DFT results

According to r2SCAN+rVV10 shifted to the HSE06 gap, C24H20Cl2O2 [P-1, No. 2] has a refractive index at long wavelengths of 1.82, an electronic permittivity of 3.32, a refractive index at 589 nm of 1.88, a birefringence at long wavelengths of 0.284, a birefringence at 589 nm of 0.341 and a Abbe number of 18.
According to r2SCAN shifted to the HSE06 gap, TlBaIO6 [P-31c] has a refractive index at long wavelengths of 1.87, an electronic permittivity of 3.48, a refractive index at 589 nm of 1.91, a birefringence at long wavelengths of 0.074, a birefringence at 589 nm of 0.083 and a Abbe number of 28.
At the r2SCAN+rVV10 shifted to the HSE06 gap level, CsAgOsCl6 [C2, No. 5] shows a refractive index at long wavelengths of 1.89, an electronic permittivity of 3.59, a refractive index at 589 nm of 2.14, a birefringence at long wavelengths of 0.132, a birefringence at 589 nm of 0.610 and an onset of direct absorption at 1 per μm of 1.59 eV.
According to r2SCAN+rVV10 shifted to the HSE06 gap, Ba(NH3)2Br2 [R-3m] has a refractive index at long wavelengths of 1.75, an electronic permittivity of 3.08, a refractive index at 589 nm of 1.78, a birefringence at long wavelengths of 0.036, a birefringence at 589 nm of 0.037 and a Abbe number of 38.
At the r2SCAN shifted to the HSE06 gap level, RaPaO2N [P4/mmm, No. 123] shows a refractive index at long wavelengths of 2.23, an electronic permittivity of 4.97, a refractive index at 589 nm of 2.30, a birefringence at long wavelengths of 0.280, a birefringence at 589 nm of 0.319 and a Abbe number of 24.
According to r2SCAN+U shifted to the HSE06 gap, Lu2Mn2O7 [Fd-3m] has a refractive index at long wavelengths of 2.44, an electronic permittivity of 5.94, a refractive index at 589 nm of 2.61, an onset of direct absorption at 1 per μm of 2.87 eV, a computed onset above band gap of 0.14 eV and an onset of direct absorption at 10 per μm of 3.27 eV.
At the r2SCAN+rVV10 shifted to the HSE06 gap level, NbSe2Br2 [C2/m, No. 12] shows a refractive index at long wavelengths of 2.63, an electronic permittivity of 6.90, a refractive index at 589 nm of 2.86, a birefringence at long wavelengths of 0.246, a birefringence at 589 nm of 0.352 and an onset of direct absorption at 1 per μm of 1.83 eV.
At the r2SCAN+U shifted to the HSE06 gap level, MgMnTi(PO4)3 [Cc, No. 9] shows a refractive index at long wavelengths of 1.79, an electronic permittivity of 3.19, a refractive index at 589 nm of 1.84, a birefringence at long wavelengths of 0.036, a birefringence at 589 nm of 0.043 and a Abbe number of 15.